Si: silicon with 4 H added, structure e5acfa
functional: PBEsol
energy referenced to the starting point: -2.82 eV